GGA-PBEsol predicts that KNaTl2Cl8 (space group I-4) has a shear sound speed (polycrystalline) of 1.127 km/s and an elastic Debye temperature θ_D of 124.3 K.